DFT results

Q: What does rev-vdW-DF2 give for CH3OH* → CH3* + OH* on C6H6-precovered Mo(321) (1.2 C6H6/nm²) (1.67 nm² surface supercell) (remark: this method missed its lab check on clean surfaces' barriers; any barrier to entering the layer is left out)?
A: The energy of the transition state relative to the gas-phase reactant is -0.19 eV.

Task: estimate the rev-vdW-DF2 result for the elementary step HCOOH(ad) → CHOH(ad) + O(ad) on acac-modified Ru(0001) (ligand density 2.5 nm⁻²) (1.59 nm² cell, acac: acetylacetonate) (remark: this method missed its lab check on clean surfaces' barriers; any barrier to entering the layer is left out).
Answer: energy of the transition state relative to the gas-phase reactant 0.06 eV

Task: estimate the optB88-vdW//rev-vdW-DF2 result for N2H4* → NH2NH* + H* on Ir(211) already carrying 1.8 × 10¹⁴ CH2CHCH2/cm² (1.09 nm² surface supercell) (remark: the same calculation in rev-vdW-DF2 missed its lab check on clean surfaces' barriers; any barrier to entering the layer is left out).
Answer: energy of the transition state relative to the gas-phase reactant -0.94 eV